According to LDA, BaCa2P2 (space group P-3m1) (+1.5% uniaxial strain along [11-20]) has a strain energy of 1.061 meV per atom and a uniaxial stress (tension positive) of 0.821 GPa.